Computed values

At the PBEsol on HSE06 geometries level, the Be_Al–Ti_Al center in AlN (charge -1, spin 1/2, about Cs symmetry, nucleus: Be with 4 N at 1.81 to 1.88 Å, part of the defect, 2.86 Å from the atom with the most spin) shows a ⁹Be Fermi contact parameter of 0.32 MHz, a ⁹Be dipolar HFC constant A_dip (A∥ = A_iso + 2A_dip) of -0.40 MHz, a beryllium-9 nuclear quadrupole coupling constant (NQCC) of -0.27 MHz and a N↑ − N↓ in the atom's Voronoi cell of 0.004 electrons.

According to B3LYP-D4/C-PCM, the aqueous cleavage of the Al-O bond of Al(OH)F(H2O)-OAl(OH)2(H2O) (a cluster model of Al2O3) by water (3 further explicit waters, in pure water, hydrolysis) (remark: this method missed its lab check; the metal has fewer neighbors than in many solids, so may react far more easily than its film; the metal may hold too few waters; ωB97M-V's barriers on metals are below measured ones; forms with a further bridge, which can be much lower, were left out) has a Gibbs free energy increase at 25 °C between the two points that define the ωB97M-V barrier of 35.9 kJ mol⁻¹.

At the PBEsol ΔSCF on r2SCAN+rVV10 geometries level, a C atom (bonded to 3 H and C; 1.5 Å above the adsorbate-free surface's top heavy atom) of intact adsorbed Hf(NEtMe)4 on clean In2O3(111) (bixbyite, space group Ia-3) (coverage 0.56 × 10¹⁴ cm⁻²) (remark: not checked against measurements) shows a C 1s binding energy shift relative to C bonded to 3 H and one C in gas-phase Hf(NEtMe)4 of 0.26 eV.

At the RPBE level, the Si surface vacancy on C11b MoSi2(110) with Mo/Si termination (non-reconstructed surface) (remark: not checked against measurements; this ideal face wouldn't be stable in equilibrium; may not be converged with the cell's size) shows an effective energy of formation at 300 °C with respect to the bulk stoichiometric crystal of 1.03 eV.

According to RPBE//r2SCAN+rVV10, the reaction 1/2 F2(g) → F(surface) on Ir(111)-(2×2)-O (0.25 ML O in fcc hollows) with 11.8 F per nm² adsorbed (lateral cell area of 1.02 nm²) (remark: r2SCAN+rVV10 missed its lab check; a rebuilt layer, which a real surface needn't reach; r2SCAN+rVV10's magnetism here may be an artefact) has a coverage-averaged reaction energy, 0 → this coverage of -1.82 eV and a mean energy change of the reaction on going from 7.9 nm⁻² to this coverage of -1.64 eV.

According to ωB97M-V/SMD//B3LYP-D4 with 12 explicit outer waters, MoO2(C2HO4)2(C2O4)²⁻ (aq) (octahedral, singlet, ligand bound by 4 carboxyl O, protonated at carboxyl O ×2; ligand, in any protonation state: oxalate) has a combined IAO charge of all outer-sphere H2O molecules of -0.36 e.

At the PBEsol level, the Mo monomer on Cu(111) with a quarter of the first-layer atoms replaced by Mn (remark: not checked against measurements; functionals disagree on its spin; the added element's arrangement is assumed) shows an activation energy for adatom exchange with a surface atom of 1.400 eV.

According to harmonic transition-state theory on r2SCAN+rVV10//rev-vdW-DF2, breakdown of Ru(CH2CHCH2)2 already adsorbed on ruthenium (0001) into Ru(CH2CHCH2)* and CH2CHCH2* (remark: the same calculation in rev-vdW-DF2 missed its lab check on barriers; close to its periodic image, so may depend on the cell's size) has a lg(k_fwd/s⁻¹) at 200 °C of 7.5, a lg(k_fwd/s⁻¹) at 300 °C of 8.5, a lg(k_fwd/s⁻¹) at 400 °C of 9.2 and a common logarithm of the rate constant of the back reaction in s⁻¹ per site, at 300 °C and unit coverages of 7.0.

At the G0W0@ωB97X-D3(BJ)//ωB97X-D3(BJ) level, gaseous Ti(CH2Ph)Cl3 (name: (benzyl)trichlorotitanium) (remark: not checked against measurements) shows an EB of occupied level 7 (numbered from the HOMO, degenerate levels grouped) of 12.5 eV, an EB of occupied level 8 (numbered from the HOMO, degenerate levels grouped) of 12.6 eV, an EB of occupied level 9 (numbered from the HOMO, degenerate levels grouped) of 12.9 eV, an EB of occupied level 10 (numbered from the HOMO, degenerate levels grouped) of 13.3 eV, an EB of occupied level 11 (numbered from the HOMO, degenerate levels grouped) of 13.4 eV and an EB of occupied level 12 (numbered from the HOMO, degenerate levels grouped) of 14.1 eV.

According to LC-ωPBE-D3(BJ)/SMD//B3LYP-D4 with no outer waters, the aqueous conversion of [MoO3(C6H5O)(OH)]²⁻ (distorted trigonal bipyramidal, singlet, ligand bound by 1 phenolic O) to [MoO3(C6H5O)(OH)]²⁻ (trigonal bipyramidal, singlet, ligand bound by 1 phenolic O) (ligand, in any protonation state: phenolate) (remark: not checked against measurements) has a ΔG° at 25 °C of 13.7 kJ mol⁻¹.

According to r2SCAN ΔSCF on r2SCAN+rVV10 geometries, a C atom (bonded to H and 2 C; one of 3 alike) of intact adsorbed HfCp(NMe2)3 on hydroxylated (-111) surface of monoclinic ZrO2 with 4.5 bridging OH groups per nm² (coverage 0.75 × 10¹⁴ cm⁻²) (remark: its lab check passed, but had no case like this; partly dissociated, with a bond stretched by over 18%; at best metastable, as a reacted form is lower; a bond of the surface opens) has a binding energy Eb of the carbon 1s level with respect to the vacuum level of the surface without adsorbates (calibrated to one measured line) of 288.24 eV.

According to LAK on r2SCAN+rVV10 geometries, Re-doped HfS2 (P3̅m1), 4.17% Re_Hf, 6.2×10²⁰ cm⁻³ (bulk layered compound, periodic impurities in the neutral charge state, lattice vectors from r2SCAN+rVV10 before doping, SOC off) (remark: not checked against measurements) has a dopant-induced VB edge shift (host-core reference) of 0.000 eV, a spectral weight PKm(k) of the valence band edge state of 99 %, an atom-projected weight of Re at the valence band edge EV of 0.3 %, a valence band edge spin splitting (minority minus majority) of 0.009 eV, a host-core-aligned shift of the conduction band minimum (CBM) with doping of -0.013 eV and a spectral weight retained by the conduction band edge of 75 %.

According to PW6B95-D3(BJ)//ωB97X-D3(BJ), the vapor-phase ligand metathesis of Ga(CH3)3 with SiF4 giving Ga(CH3)2F and SiF3CH3 (remark: not checked against measurements) has a molar reaction enthalpy ΔrH at T = 298 K of -4.8 kJ mol⁻¹.

According to HSE06-D3(BJ)//r2SCAN+rVV10, the etch step (*Ge)(*Si)SiH2 → the surface without it + SiH2(g) (SiH2 leaving; once the site has reacted with 1 H2) on Si0.5Ge0.5(100)-(2×1), with one H on each dimer atom (at the Si that starts bonded to H at 1.49, H at 1.49, Si at 2.35 and Ge at 2.39 Å, whose 2.39 Å bond breaks, whose 2.35 Å bond breaks, 1.22 nm² cell) (remark: r2SCAN+rVV10 missed its lab check on barriers; no saddle was found; one random arrangement of the alloy) has an activation energy of 4.92 eV.

According to r2SCAN+rVV10, α-quartz SiO2(10-10) with 7.6 vicinal silanols per nm², after adsorbing 4.6 HCl per nm² (lateral cell area of 1.31 nm²) (remark: from a provisional projection) has a H-Cl ICOHP (avg.), added H attached to 1 Cl of -7.45 eV and an ICOBI_avg (H–Cl) for added H with 1 H–Cl bonds of 0.81.

At the r2SCAN+rVV10 on rescaled r2SCAN geometries level, O trapped at a vacancy of Nb in trigonal Nb2N (space group No. 162) (O coordination: 5 Nb + 2 N, incl. E_f(V_Nb) vs. elemental Nb, O source: H2O, H2 released) (remark: not checked against measurements) shows a solution energy without ZPE correction of 1.57 eV and a dissolution energy with r2SCAN zero-point correction of 1.35 eV.

At the r2SCAN with HSE06 band edges level, the Gd_B defect in zinc-blende BP (space group No. 216) (remark: not converged with the cell's size) shows a zero-phonon energy for electron capture at a centre of charge +1 of 1.46 eV, a Franck–Condon shift for electron capture at charge +1 of 0.14 eV, a mean phonon energy Eph for capture of an electron by the +1 charge state of 52 meV, a lower bound on the Huang–Rhys factor S for electron capture in charge state +1 of 2.8, a classical CC-diagram barrier to nonradiative electron trapping by a defect of charge +1 of 3.01 eV and a PL FWHM (300 K, electron capture, initial charge +1) of 0.23 eV.

According to PBE0-D3(BJ)/SMD//B3LYP-D4, Si-O bond cleavage in Si(OH)3-OH by H3PO4 in aqueous solution (no further explicit waters, etchant at 1 mol/L, associative path) (remark: this method missed its lab check; the change with temperature is unreliable) has a base-10 logarithm of the per-bond Eyring rate in s⁻¹ at 80 °C and an etchant concentration of 1 mol L⁻¹ of 3.2 and a base-10 logarithm of the per-bond Eyring rate in s⁻¹ at 160 °C and an etchant concentration of 1 mol L⁻¹ of 3.3.

According to CCSD(T)//ωB97X-D3(BJ), the insertion reaction WOF4 + SiF2 → WO(SiF3)F3 in the gas phase (remark: the same calculation in ωB97M-V missed its lab check on activation energies; its basis overbinds saddles with such heavy atoms, so the barrier is probably too low) has an enthalpy of activation at 298 K (singlet pathway, from separated reactants) of -6.8 kJ mol⁻¹.

According to LAK ΔSCF on r2SCAN geometries, a Ga atom (with a share of the trapped electrons; neighbours O at 1.88, 1.88 and 1.99 Å; nearest metal Zn at 2.50 Å; 2.54 Å from the defect) at interstitial H (charge -1; as a hydroxyl; nearest metals Zn at 2.3 Å, Zn at 2.4 Å, Zn at 2.5 Å, Ga at 2.5 Å and Zn at 2.7 Å) in amorphous Ga-Zn oxide (Ga:Zn = 1:5) (remark: not checked against measurements; a learned potential made the glass; metals trap two of the electrons, and in HSE06 such forms are almost never as stable as charge +1; includes a lasting rearrangement of the glass; without the cell's charged background, about 0.2 eV higher per unit of positive charge) has a Ga 2p XPS binding energy shift vs. the mean over Ga atoms in the defect-free film of -0.21 eV.

At the HISS level, Te on O's site in alpha-Al2O3 (space group R-3c) (net spin 0 μB at charge 0 and 1 μB at charge -1) (remark: one charge is never the lowest (negative U); such values missed their lab check) shows a ΔE_rel at q = 0, initial geometry q = -1 of 2.80 eV.

According to r2SCAN, an O atom (neighbours In at 2.07 Å (which has 4 O), In at 2.08 Å (5 O), In at 2.14 Å (6 O), In at 2.43 Å (6 O); 2.52 Å from the defect) at an O vacancy holding two H (charge 0; as two H on metals; the missing O was bonded to 2 In and 2 Zn; nearest metals Zn at 2.0 Å, In at 2.1 Å, Zn at 2.5 Å, In at 2.7 Å and In at 3.4 Å) in amorphous indium zinc oxide with an atomic In:Zn ratio of 1:1 (remark: such values missed their lab check; a learned potential made the glass; the structure isn't a minimum in HSE06; the sign means little, as η is near 1) has a ¹⁷O C_Q of -1.90 MHz and a quadrupole asymmetry parameter η of 0.93.

According to HSE06 on r2SCAN geometries, a Ga atom (bonded to 5 O; 2.65 Å from the defect) at an O vacancy holding one H (charge -1; as H on metal; the missing O was bonded to 3 In; nearest metals In at 2.1 Å, In at 2.6 Å, In at 2.6 Å, Ga at 2.6 Å and Ga at 3.1 Å) in amorphous phase of In-Ga-Zn-O with 2:1:3 cation stoichiometry (remark: such values missed their lab check; a learned potential made the glass; the structure isn't a minimum in HSE06; it may ionize in a larger cell; metals trap two of the electrons, and in HSE06 such forms are almost never as stable as charge +1) has a ⁷¹Ga QCC (C_Q) of 19.0 MHz.

According to HSE06 on r2SCAN geometries, an O atom (neighbours Ga at 1.87 Å (which has 4 O), Ga at 1.87 Å (4 O), In at 2.20 Å (3 O); 3.92 Å from the defect) at an O vacancy holding one H (charge 0; as H on metal; the missing O was bonded to 1 In and 2 Zn; nearest metals Zn at 1.6 Å, Zn at 2.0 Å, In at 2.1 Å, Zn at 3.8 Å and In at 4.0 Å) in low-density amorphous InGaZnO4 (5.24 g/cm³) (remark: not checked against measurements; a learned potential made the glass; it may ionize in a larger cell; this form is never the stable one in HSE06) has an oxygen-17 isotropic hyperfine coupling (HFC) of -120 MHz, a ¹⁷O hyperfine tensor eigenvalue closest to zero of -112 MHz, a principal ¹⁷O hyperfine coupling constant of intermediate magnitude of -112 MHz and a largest-magnitude ¹⁷O A-tensor principal component of -137 MHz.

According to r2SCAN molecular dynamics, the recoil ejection of H from the surface of Si(110) with H beyond one per top Si atom, the excess being 3.2 per nm² (momentum imparted along the outward normal to the topmost atom, H, held to the surface by 1 H-Si bond, 1.25 nm² surface cell at 0 K) (remark: this method missed its lab check on differences between elements' cohesive energies) has a recoil energy threshold of 4.21 eV and a threshold recoil energy as a multiple of the removal energy without relaxation of 1.10.

According to transition-state theory with Eckart tunneling on r2SCAN-D4//ωB97X-D3(BJ), the gas-phase ligand exchange Pt(CH3)3Cp + AlCl3 → Pt(CH3)2CpCl + Al(CH3)Cl2 (remark: not checked against measurements; a lower saddle may exist) has a log₁₀ of the second-order rate constant (cm³ molecule⁻¹ s⁻¹) in the infinite-pressure limit at 100 °C of -25.9, a log₁₀ of the second-order rate constant (cm³ molecule⁻¹ s⁻¹) in the infinite-pressure limit at 200 °C of -23.8, a log₁₀ of the second-order rate constant (cm³ molecule⁻¹ s⁻¹) in the infinite-pressure limit at 300 °C of -22.3 and a log₁₀ of the second-order rate constant (cm³ molecule⁻¹ s⁻¹) in the infinite-pressure limit at 400 °C of -21.3.

According to r2SCAN ΔSCF on r2SCAN+rVV10 geometries, an O atom (in C5H7O2; bonded to C, and to Zn of the surface; one of 2 alike) of reacted acetylacetone (enol) (split into C5H7O2 (on Zn) and H (on O)) on hydroxylated wurtzite ZnO(10-10) (OH_t 3.0 nm⁻², OH_br 3.0 nm⁻², H2O 3.0 nm⁻²) (coverage 0.75 × 10¹⁴ cm⁻²) (remark: not checked against measurements; other products may be lower) has an O 1s binding energy minus that of O bonded to C in gaseous acetylacetone of -1.23 eV, an initial-state part of the O 1s shift (relative to O bonded to C in gaseous Hacac) of 0.19 eV and an O 1s final-state (relaxation) shift relative to O bonded to C in gas-phase acacH of -1.42 eV.

According to ωB97M-V/SMD//B3LYP-D4, the aqueous cleavage of the Ge-Ge bond of Ge(OH)3-GeH3 (a cluster model of germanium) by NH2O⁻ (3 further explicit waters, etchant at 1 mol/L, associative path) (remark: this method missed its lab check) has a ΔG of the reactant complex vs. separated reactants (25 °C) of -5.2 kJ mol⁻¹, an activation free energy from the separated reactants to the first transition state (Ge–O bond formation) at 25 °C of 17.0 kJ mol⁻¹, a ΔG for forming the first intermediate, an adduct, from the separate reactants at 25 °C of -4.9 kJ mol⁻¹, a ΔG_TS2 (Ge-Ge breaking, T = 25 °C, relative to the free reactants) of 71.9 kJ mol⁻¹, a ΔG of the second intermediate vs. separated reactants (bond broken, new group bound to the center, 25 °C) of 56.5 kJ mol⁻¹ and a Gibbs free energy of TS3 (H transfer) relative to the separated reactants at 25 °C of 79.0 kJ mol⁻¹.

According to r2SCAN, diffusion of interstitial Ta in β-SiC (path: the lowest for long-range travel, charge +4) (remark: not checked against measurements) has a diffusion barrier of 2.35 eV, an activation volume for migration (positive when the barrier increases with pressure) of 1.7 Å3, a rate of change of the diffusion barrier with equibiaxial tensile strain in the (001) plane, lowest value over orientations of -109 meV/%, a biaxial strain sensitivity of the activation energy for migration, (001) plane, tension positive, signed maximum over orientations of 25 meV/%, a minimum strain derivative of the migration barrier over orientations, uniaxial stress along [110] (tensile strain positive) of -74 meV/% and a maximum strain derivative of the migration barrier over orientations, uniaxial stress along [110] (tensile strain positive) of 50 meV/%.

According to HSE06//r2SCAN+rVV10, the removal of one surface atom as H2O(g) on anatase TiO2(001) with 5.5 HCl per nm² adsorbed on the clean surface (lateral cell area of 1.28 nm²) (remark: not checked against measurements; a rebuilt layer, which a real surface needn't reach; an upper bound; the starting surface has a lower form) has a removal energy at the easiest site found, with any ligands taken from the surface of 0.90 eV.

According to r2SCAN+rVV10, the band of the rock of CH3 bonded to N (mixed with the antisymmetric N-C stretch of CH3 bonded to N; the 3rd highest in wavenumber of 4 such; 6 modes per cell) at the reacting site after the step C-H* + Hf(NMe2)4 → C-Hf(NMe2)3* + HNMe2 on hydrogen-terminated diamond (111) surface with one H on each surface C (lateral cell size 0.9 nm²) (remark: not checked against measurements; the product may have lower forms) has an IR intensity per cell from the dynamic dipole normal to the surface of 1.3 km/mol.

At the ωB97M-V/SMD//B3LYP-D4 level, Si–O bond cleavage in SiF3-OSi(OH)3 (a cluster model of SiO2) by F⁻ in aqueous solution (6 additional explicit H₂O, etchant at 1 mol L⁻¹, associative reaction path) (remark: this method missed its lab check) shows an electronic energy of the pre-reaction complex with respect to the separated reactants of -68.5 kJ mol⁻¹, a relative electronic energy of TS1 (Si–F bond forming, separated reactants = 0) of -65.5 kJ mol⁻¹, an electronic energy of the first intermediate (adduct) relative to the separated reactants of -121.1 kJ mol⁻¹, an electronic energy change from the separated reactants to the second transition state, in which a new Si–O bond is formed of -103.3 kJ mol⁻¹, an electronic energy of the second intermediate (adduct) relative to the isolated reactants of -136.5 kJ mol⁻¹ and an electronic energy of the third transition state (hydrogen transfer) with respect to the separated reactants of -113.1 kJ mol⁻¹.